Calculated properties

Formula & Space group & Method & Volume [Å³ per atom] \\
\hline
ordered Mo$_{0.125}$W$_{0.875}$ & P4/mmm & PBEsol & 15.6 \\